Computed values

At the DFT-PBEsol level, a single W adatom on 1L-WS2 (non-reacted adsorption configuration) (remark: the same calculation in r2SCAN+rVV10 missed its lab check) shows a binding energy relative to the free atom (positive = bound) of 1.87 eV. According to DFT-PBEsol, a single Rh adatom on monolayer 1T-HfS2 (including any reaction with the surface) (remark: the same calculation in r2SCAN+rVV10 missed its lab check; it reacts with the surface, and a lower structure may well be missing) has a binding energy relative to the free atom (positive = bound) of 5.45 eV. According to DFT-PBEsol, a single Ag adatom on Cu(100) (unreacted with the surface) (remark: the same calculation in r2SCAN+rVV10 missed its lab check) has a binding energy relative to the free atom (positive = bound) of 2.76 eV. At the r2SCAN+rVV10 level, an isolated In adatom on clean Ta-terminated θ-TaN(0001) (non-reacted adsorption configuration) (remark: this method missed its lab check; the program warned about an electronic state; the slab's magnetism may be an artefact) shows a binding energy relative to the free atom (positive = bound) of 3.48 eV. According to RPBE, Co/NiSi(010) (single adatom, clean surface, Pnma setting with b shortest) (not restricted to non-reactive adsorption) (remark: the same calculation in r2SCAN+rVV10 missed its lab check; it reacts with the surface, and a lower structure may well be missing; the thin slab distorts; the surface is metastable, as it has a lower form) has a binding energy relative to the free atom (positive = bound) of 4.62 eV. At the RPBE level, Al/W(110) (single adatom) (non-reacted adsorption configuration) (remark: the same calculation in r2SCAN+rVV10 missed its lab check) shows a binding energy relative to the free atom (positive = bound) of 3.57 eV. According to rev-vdW-DF2, a single Pt adatom on monolayer h-BN (non-reacted adsorption configuration) (remark: the same calculation in r2SCAN+rVV10 missed its lab check; the program warned about an electronic state) has a binding energy relative to the free atom (positive = bound) of 1.81 eV. According to r2SCAN+rVV10, a single Ni adatom on 1L-MoSe2 (non-reacted adsorption configuration) (remark: this method missed its lab check) has a binding energy relative to the free atom (positive = bound) of 2.84 eV. According to HSE06+D3(BJ)//r2SCAN+rVV10, an isolated Co adatom on H-terminated Si(100)-(2×1) (one H per dimer atom) (not restricted to non-reactive adsorption) (remark: the same calculation in r2SCAN+rVV10 missed its lab check; it reacts with the surface, and a lower structure may well be missing) has a binding energy relative to the free atom (positive = bound) of 2.08 eV. According to DFT-PBEsol, a single Rh adatom on a free monolayer of MoS2, with one top S in 16 missing (non-reacted adsorption configuration) (remark: the same calculation in r2SCAN+rVV10 missed its lab check) has a binding energy relative to the free atom (positive = bound) of 5.44 eV. At the r2SCAN+rVV10 level, one adsorbed Cu atom on the bare (100) surface of TaC (non-reacted adsorption configuration) (remark: this method missed its lab check) shows a binding energy relative to the free atom (positive = bound) of 2.55 eV. At the r2SCAN+rVV10 level, one adsorbed Mn atom on the bare (10-10) surface of GaN (non-reacted adsorption configuration) (remark: this method missed its lab check) shows a binding energy relative to the free atom (positive = bound) of 2.51 eV. According to DFT-PBEsol, one adsorbed In atom on the bare (10-10) surface of AlN (non-reacted adsorption configuration) (remark: the same calculation in r2SCAN+rVV10 missed its lab check) has a binding energy relative to the free atom (positive = bound) of 2.05 eV. At the r2SCAN+rVV10 level, an adsorbed Ti monomer on the clean (0001) surface of beta-Si3N4 (not restricted to non-reactive adsorption) (remark: this method missed its lab check; it reacts with the surface, and a lower structure may well be missing; the surface is metastable, as it has a lower form) shows a binding energy relative to the free atom (positive = bound) of 6.37 eV. According to r2SCAN+rVV10, an isolated Ta adatom on O-terminated TiN(111) (a full O monolayer in place of the next N layer) (non-reacted adsorption configuration) (remark: this method missed its lab check; an idealized termination) has a binding energy relative to the free atom (positive = bound) of 5.83 eV. At the HSE06+D3(BJ)//r2SCAN+rVV10 level, one adsorbed Sn atom on the bare (100) surface of MgO (non-reacted adsorption configuration) (remark: the same calculation in r2SCAN+rVV10 missed its lab check; the program warned about an electronic state) shows a binding energy relative to the free atom (positive = bound) of 1.57 eV. At the HSE06+D3(BJ)//r2SCAN+rVV10 level, an adsorbed Co monomer on the p(2×2) buckled-dimer phase of clean Ge(100) (not restricted to non-reactive adsorption) (remark: the same calculation in r2SCAN+rVV10 missed its lab check; an atom lies within the surface; it reacts with the surface, and a lower structure may well be missing) shows a binding energy relative to the free atom (positive = bound) of 1.57 eV. According to r2SCAN+rVV10, an individual Pt adatom on the Ru(0001) slab with all fcc sites occupied by H atoms (not restricted to non-reactive adsorption) (remark: this method missed its lab check; it reacts with the surface, and a lower structure may well be missing) has a binding energy relative to the free atom (positive = bound) of 4.67 eV. According to HSE06+D3(BJ)//r2SCAN+rVV10, a single In adatom on hydroxylated α-Al2O3(0001), with 15.3 bridging OH per nm² (non-reacted adsorption configuration) (remark: the same calculation in r2SCAN+rVV10 missed its lab check) has a binding energy relative to the free atom (positive = bound) of 1.10 eV. According to DFT-PBEsol, a single Mo adatom on bare rutile TiO2(110) (unreacted with the surface) (remark: the same calculation in r2SCAN+rVV10 missed its lab check; depends on the slab's thickness) has a binding energy relative to the free atom (positive = bound) of 3.17 eV. According to r2SCAN+rVV10, atomic Ta on single-layer graphene (isolated adatom) (non-reacted adsorption configuration) (remark: this method missed its lab check) has a binding energy relative to the free atom (positive = bound) of 1.75 eV. According to HSE06+D3(BJ)//r2SCAN+rVV10, a single Cu adatom on α-cristobalite SiO2(101) with 4.9 Cl per nm² (non-reacted adsorption configuration) (remark: the same calculation in r2SCAN+rVV10 missed its lab check) has a binding energy relative to the free atom (positive = bound) of 0.28 eV. According to DFT-PBEsol, a single Ag adatom on bare W-terminated WC(0001) (non-reacted adsorption configuration) (remark: the same calculation in r2SCAN+rVV10 missed its lab check) has a binding energy relative to the free atom (positive = bound) of 3.02 eV. According to RPBE, Pt/Ta(110) (single adatom) (non-reacted adsorption configuration) (remark: the same calculation in r2SCAN+rVV10 missed its lab check) has a binding energy relative to the free atom (positive = bound) of 6.52 eV. According to DFT-PBEsol, a single Ta adatom on clean tetragonal W2N(001) (β-Mo2N structure) (non-reacted adsorption configuration) (remark: the same calculation in r2SCAN+rVV10 missed its lab check; rests on an intact structure that is metastable against reacting with the surface; the surface is metastable, as it has a lower form) has a binding energy relative to the free atom (positive = bound) of 7.33 eV. According to r2SCAN+rVV10, Ag/Ir(111) (single adatom) (non-reacted adsorption configuration) (remark: this method missed its lab check) has a binding energy relative to the free atom (positive = bound) of 2.96 eV.